{"compound": "RuLaBa2O6", "space_group": "P-1", "system": "-1% uniaxial deformation along [100]", "method": "DFT-PBEsol", "longest distance from Ru to its first shell of neighbours [Å]": 1.957, "mean transverse strain [%]": 0.384}
{"compound": "RhRu", "space_group": "C2/m", "system": "-0.8% biaxial strain parallel to (100)", "method": "DFT-PBE", "longest distance from Ru to its first shell of neighbours [Å]": 2.706, "strain normal to the (100) plane [%]": 0.373}
{"compound": "TiRuS4", "space_group": "Cmmm", "system": "at p = 10 GPa", "method": "DFT-PBEsol", "longest distance from Ru to its first shell of neighbours [Å]": 2.281, "change in volume [%]": -6.976}
{"compound": "NiRu2", "space_group": "C2/m", "system": "-1% biaxial strain parallel to (001)", "method": "DFT-PBEsol", "longest distance from Ru to its first shell of neighbours [Å]": 2.635, "strain normal to the (001) plane [%]": 0.927}
{"compound": "RuO4", "space_group": "C2/c", "system": "-1.5% biaxial strain parallel to (100)", "method": "r2SCAN+D3(BJ)", "longest distance from Ru to its first shell of neighbours [Å]": 1.688, "strain normal to the (100) plane [%]": 0.856}
{"compound": "SrRuO3", "space_group": "Pnma", "system": "+1.2% biaxial strain in the (100) plane", "method": "DFT-r2SCAN", "longest distance from Ru to its first shell of neighbours [Å]": 2.015, "strain normal to the (100) plane [%]": -1.306}
{"compound": "RuNiCu", "space_group": "Fmm2", "system": "at 5 GPa", "method": "DFT-PBE", "longest distance from Ru to its first shell of neighbours [Å]": 3.085, "change in volume [%]": -2.374}
{"compound": "ordered W1.5Mo0.5Ru", "space_group": "Amm2", "method": "DFT-PBEsol", "longest distance from Ru to its first shell of neighbours [Å]": 2.839}
{"compound": "Sr4RuIrO8", "space_group": "C2/m", "system": "-2% biaxial strain in the (010) plane", "method": "DFT-PBEsol", "longest distance from Ru to its first shell of neighbours [Å]": 2.026, "strain normal to the (010) plane [%]": 1.828}
{"compound": "RuNbO4", "space_group": "Cmmm", "system": "+2.4% uniaxial strain along [010]", "method": "DFT-PBEsol", "longest distance from Ru to its first shell of neighbours [Å]": 2.050, "mean transverse strain [%]": -0.370}
{"compound": "double perovskite RuLa2LiO6", "system": "-0.75% biaxial strain parallel to (010)", "method": "DFT-PBE", "longest distance from Ru to its first shell of neighbours [Å]": 1.981, "strain normal to the (010) plane [%]": 0.993}